Calculated properties

Ge(100)-(2×1) with one Cl on each dimer atom and adsorbed SiH2I2, coverage 0.78 per nm², reacted: split into SiH2ClI (with Cl from the surface, unbound) and I (on Ge), 1 I-Si bond opened / r2SCAN+rVV10 (remark: not checked against measurements; other products may be lower) / ΔE_ads, reactive, from the gas phase (exothermic < 0) -0.74 eV
tetragonal P42/nmc HfO2 co-doped with Nb on 6.25% of cation sites and N on 3.12% of anion sites, unstressed, disorder represented by a single Hf30Nb2O62N2 quasirandom cell / r2SCAN+rVV10 (remark: this method missed its lab check) / relative energy (polar Pca2_1 phase = 0) 70.3 meV per formula unit
gas-phase ion-pair formation e⁻ + SiF3(NEt2) → SiF2(NEt2)⁺ + F⁻ + e⁻ / r2SCAN-D4//ωB97X-D3(BJ) (remark: not checked against measurements) / 0 K thermochemical threshold energy 10.55 eV
α-GeSe [Pnma, #62], H interstitial (H_i), chemical potentials referenced to the elemental phases / hybrid DFT (HSE06) (remark: not checked against measurements) / energy of defect formation with the Fermi level at the gap centre 0.64 eV / stable charge state q at midgap EF 1 e / charge-state +1 formation energy (EF at the VB maximum) -0.04 eV / charge-state -1 formation energy (EF at the VB maximum) 1.80 eV
H-transfer step from adsorbed CHCC to the Mo(111) surface, CHCC* → CCC* + H* / harmonic transition-state theory on RPBE//rev-vdW-DF2 / log10 of the rate constant of the forward reaction in s⁻¹ at 200 °C -0.8 / log10 of the rate constant of the forward reaction in s⁻¹ at 300 °C 1.5 / log10 of the rate constant of the forward reaction in s⁻¹ at 400 °C 3.2 / log10 of the site-normalized backward rate constant in s⁻¹ at unit coverages, 300 °C 5.9
α-cristobalite SiO2(101) surface with a single-silanol density of 4.9 nm⁻², reaction O-InMe2* + NH3 → O-InMe(NH2)* + CH4 (co-reactant's ligand exchange; following O-H* + InMe3 → O-InMe2* + CH4; the grafted In is bonded to one O and one OH of the surface), 1.63 nm² surface cell / r2SCAN+rVV10 / Bader charge of the reacting O atom at the transition state -1.54 e / Bader charge of the reacting In atom at the transition state 1.65 e / Bader charge of the reacting C atom at the transition state -0.45 e / Bader charge of the reacting N atom at the transition state -1.16 e
La_Hf–V_O complex at the head-to-tail 90° (011) domain wall in orthorhombic Pca21 HfO2, a twin that exchanges b and c, by the operation (a,c,b), charge +1, defect at (0, 0, 0) and (0.25, -0.25, -0.25) of the non-polar parent's cell, 3-fold O site, one defect per 74 Å² of wall / HSE06 on r2SCAN+rVV10 geometries (remark: not checked against measurements; the periodic cell distorts the wall's potential step; the wall slides freely from some places; uncorrected for its images' field, which can attract the wall) / Eb to the domain wall (positive if attractive) 0.635 eV
orthorhombic ZrAl [Cmcm, #63], Zr interstitial (Zr_i) / DFT (r2SCAN) (remark: not checked against measurements; its lowest form is Zr on Al's site plus Al interstitial) / E_f,eff (300 °C, stoichiometric composition) 3.60 eV / pair binding energy (positive if bound) for Zr on Al's site and Al interstitial 0.45 eV
P at the Σ5 (310)[001] symmetric tilt grain boundary of Ir (fcc), interstitial, 1.07 solute atoms/nm² / LAK + Landauer transport (remark: the same calculation in r2SCAN missed its lab check on pure metals' clean boundaries; may not be converged) / change in specific resistance relative to the clean grain boundary -0.007 fΩ m² / resistance-area product 0.813 fΩ m² / mean reflection coefficient for electrons 62.1 % / ballistic Landauer conductance per unit area 0.7634 ×10¹⁵ S/m²
cubic Al3Sc [Pm-3m, #221], Mo replacing Al (MoAl) / LAK + defect scattering theory (remark: not checked against measurements) / dρ_0/dc (c → 0) 27.1 μΩ cm per at.%
Si2N• center near the Si3N4/Si(001) interface, 1.6 Å into the amorphous Si3N4 from interface 1, total charge 0, reaction: N• + H2 → N-H + H / r2SCAN+rVV10 (remark: one path at one site in one model; the bonds that change differ from those named; not checked against measurements) / Ea (forward) 1.25 eV / ETS − EFS 0.81 eV / energy change of the reaction (products minus reactants) 0.44 eV
single Kr atom on a pristine freestanding hexagonal SiO2 bilayer, at the bottom of the physisorption potential well / r2SCAN+rVV10 / theoretical Γ-point energy gap Eg in a supercell with 84 sheet atoms 6.09 eV